First-principles data

- PuNb2O8 in C2/m: r2SCAN+U magnitude of the Pu spin magnetic moment with spin-orbit coupling 1.56 μ_B, net μ_spin (SOC) 1.90 μB per formula unit
- Mn1 Pd3 Sn4 Sr2 in No. 115: r²SCAN magnitude of the Mn spin magnetic moment with spin-orbit coupling 4.02 μ_B
- Li3 O4 Pu1 in No. 139: r2SCAN+U magnitude of the Pu spin magnetic moment with spin-orbit coupling 2.51 μ_B
- Cl12 Mn5 Sn1 in No. 12: r2SCAN+U+rVV10 magnitude of the Mn spin magnetic moment with spin-orbit coupling 4.51 μ_B, net μ_spin (SOC) 5.00 μB per formula unit
- Cs1 In1 Mn1 Te3 in No. 15: r2SCAN+rVV10 magnitude of the Mn spin magnetic moment with spin-orbit coupling 4.32 μ_B
- Ce7 Pt3 in No. 186: r²SCAN magnitude of the Ce spin magnetic moment with spin-orbit coupling 0.97 μ_B
- SrBiMn2O6 in I4mm: r2SCAN+U magnitude of the Mn spin magnetic moment with spin-orbit coupling 3.09 μ_B, net μ_spin (SOC) 6.99 μB per formula unit
- Mn1 O6 Os1 Tl2 in No. 225: r2SCAN+U magnitude of the Mn spin magnetic moment with spin-orbit coupling 4.25 μ_B